{"formula": "Ba2GeNAs", "sg": "P21/m", "case": "(010) surface, 4.2 Å film", "xc": "optPBE-vdW", "remark": "doubtful: it includes the strain energy of another functional's geometry", "surface energy [J/m²]": 0.44}
{"formula": "cubic HfS2(001) slab", "sg": "Fd-3m", "case": "5.1 Å thick film", "xc": "PET-MAD-S 1.6 (machine-learned potential)", "surface energy [J/m²]": 0.60}